Computed values

[PBEsol ΔSCF on r2SCAN+rVV10 geometries] non-crystalline HfO2 carrying 6.7 OH per nm² of surface, surface O atom (bonded to 2 H and Hf; donating an H bond to O; 0.1 Å below the adsorbate-free surface's top heavy atom) beside reacted SiI4 (split into I3Si (on O) and I (on Hf)), adsorbed at a surface density of 0.84 × 10¹⁴ per cm² (remark: its lab check passed, but had no case like this; one small patch, and a learned potential made the glass; other products may be lower): O 1s BE (vs. E_vac of the adsorbate-free surface, one-point calibration to experiment) = 538.35 eV, O 1s core-level shift with respect to the substrate line = 3.84 eV